Computed values

| crystal | symmetry | method | result |
|---|---|---|---|
| CaAgSn2S4 | P2/m | DFT-r2SCAN | mean Bader atomic volume of silver 20.1 Å3; mean Bader atomic volume of calcium 12.9 Å3; mean Bader atomic volume of tin 20.0 Å3; mean Bader atomic volume of sulfur 26.6 Å3 |
| trigonal Sr4Ta2O9 | P-3c1 | DFT-r2SCAN | mean Bader atomic volume of strontium 17.2 Å3; mean Bader atomic volume of tantalum 9.5 Å3; mean Bader atomic volume of oxygen 15.7 Å3 |
| Ba2ScWO6 | R-3m | r²SCAN+U | mean Bader atomic volume of barium 21.4 Å3; mean Bader atomic volume of scandium 8.3 Å3; mean Bader atomic volume of tungsten 9.4 Å3; mean Bader atomic volume of oxygen 12.9 Å3 |
| tetragonal Mn2PaO6 | I4/mmm | r²SCAN+U | mean Bader atomic volume of manganese 6.9 Å3; mean Bader atomic volume of protactinium 14.9 Å3; mean Bader atomic volume of oxygen 11.3 Å3 |
| orthorhombic YSc3Ga2 | Pmc21 | DFT-r2SCAN | mean Bader atomic volume of yttrium 18.5 Å3; mean Bader atomic volume of scandium 14.8 Å3; mean Bader atomic volume of gallium 36.7 Å3 |
| C12H12ClCuN5O6 | P-1 | r²SCAN+rVV10 | mean Bader atomic volume of copper 10.1 Å3; mean Bader atomic volume of carbon 9.7 Å3; mean Bader atomic volume of oxygen 17.4 Å3; mean Bader atomic volume of nitrogen 12.9 Å3; mean Bader atomic volume of hydrogen 4.6 Å3; mean Bader atomic volume of chlorine 5.4 Å3 |
| tetragonal Cs4InSbCl12 | P4/mmm | r²SCAN+rVV10 | mean Bader atomic volume of cesium 35.7 Å3; mean Bader atomic volume of indium 13.4 Å3; mean Bader atomic volume of antimony 12.2 Å3; mean Bader atomic volume of chlorine 31.1 Å3 |
| NaSnVO5 | C2/c | DFT-r2SCAN | mean Bader atomic volume of sodium 8.9 Å3; mean Bader atomic volume of tin 9.8 Å3; mean Bader atomic volume of vanadium 7.5 Å3; mean Bader atomic volume of oxygen 15.8 Å3 |
| tetragonal K3ZnNi2F9 | P4/mmm | r²SCAN+U | mean Bader atomic volume of potassium 17.3 Å3; mean Bader atomic volume of zinc 8.2 Å3; mean Bader atomic volume of nickel 8.6 Å3; mean Bader atomic volume of fluorine 13.1 Å3 |
| monoclinic Cs2LiAcBr6 | P21/c | r²SCAN+rVV10 | mean Bader atomic volume of cesium 40.8 Å3; mean Bader atomic volume of lithium 3.9 Å3; mean Bader atomic volume of actinium 24.7 Å3; mean Bader atomic volume of bromine 42.4 Å3 |
| trigonal RbLiSeF6 | P312 | DFT-r2SCAN | mean Bader atomic volume of rubidium 27.0 Å3; mean Bader atomic volume of lithium 3.0 Å3; mean Bader atomic volume of selenium 9.6 Å3; mean Bader atomic volume of fluorine 16.3 Å3 |
| YThPt6 | P4/mmm | DFT-r2SCAN | mean Bader atomic volume of yttrium 12.4 Å3; mean Bader atomic volume of thorium 17.2 Å3; mean Bader atomic volume of platinum 19.0 Å3 |
| orthorhombic LaNiGeSi | Cmcm | DFT-r2SCAN | mean Bader atomic volume of lanthanum 21.0 Å3; mean Bader atomic volume of nickel 14.8 Å3; mean Bader atomic volume of germanium 22.8 Å3; mean Bader atomic volume of silicon 15.7 Å3 |
| tetragonal TiIr2Pd | P4/mmm | DFT-r2SCAN | mean Bader atomic volume of titanium 8.6 Å3; mean Bader atomic volume of iridium 17.2 Å3; mean Bader atomic volume of palladium 14.5 Å3 |
| orthorhombic KIn(SeO3)2 | Pnma | DFT-r2SCAN | mean Bader atomic volume of potassium 19.0 Å3; mean Bader atomic volume of indium 11.6 Å3; mean Bader atomic volume of selenium 16.5 Å3; mean Bader atomic volume of oxygen 15.3 Å3 |
| tetragonal VIr3Al2 | P4/mmm | DFT-r2SCAN | mean Bader atomic volume of vanadium 9.3 Å3; mean Bader atomic volume of iridium 21.3 Å3; mean Bader atomic volume of aluminum 4.1 Å3 |
| triclinic Ho2Cu(SO4)2(TeO3)2 | P-1 | r²SCAN+U | mean Bader atomic volume of holmium 12.8 Å3; mean Bader atomic volume of copper 8.8 Å3; mean Bader atomic volume of tellurium 17.9 Å3; mean Bader atomic volume of sulfur 3.5 Å3; mean Bader atomic volume of oxygen 14.3 Å3 |
| tetragonal Zr5Ru4Au | P4/mmm | DFT-r2SCAN | mean Bader atomic volume of zirconium 13.4 Å3; mean Bader atomic volume of ruthenium 21.8 Å3; mean Bader atomic volume of gold 24.6 Å3 |
| rhombohedral Mg2Zn16Ga | R3m | DFT-r2SCAN | mean Bader atomic volume of magnesium 7.2 Å3; mean Bader atomic volume of zinc 16.2 Å3; mean Bader atomic volume of gallium 18.8 Å3 |
| hexagonal RhZn5 | P-62m | DFT-r2SCAN | mean Bader atomic volume of rhodium 17.9 Å3; mean Bader atomic volume of zinc 12.8 Å3 |
| hexagonal Mg14ZrSn | P-6m2 | DFT-r2SCAN | mean Bader atomic volume of magnesium 16.2 Å3; mean Bader atomic volume of zirconium 75.8 Å3; mean Bader atomic volume of tin 53.5 Å3 |
| monoclinic Ca6Pd2AuN | P21/c | DFT-r2SCAN | mean Bader atomic volume of calcium 15.7 Å3; mean Bader atomic volume of palladium 45.0 Å3; mean Bader atomic volume of gold 43.8 Å3; mean Bader atomic volume of nitrogen 21.7 Å3 |
| rhombohedral Sc4Ru2PdCu | R-3m | DFT-r2SCAN | mean Bader atomic volume of scandium 10.5 Å3; mean Bader atomic volume of ruthenium 25.2 Å3; mean Bader atomic volume of palladium 22.6 Å3; mean Bader atomic volume of copper 18.6 Å3 |
| orthorhombic Zr2Ni3Si4 | Cmce | DFT-r2SCAN | mean Bader atomic volume of zirconium 13.3 Å3; mean Bader atomic volume of nickel 12.8 Å3; mean Bader atomic volume of silicon 14.1 Å3 |